Computed values

Calculations on tetragonal GaCdScC2 (space group #115) with r²SCAN yield an average volume per atom of 15.6 Å^3/atom.

Calculations on orthorhombic Nb2TaZr2N5 (space group #44) with GGA-PBE yield an average volume per atom of 11.3 Å^3/atom.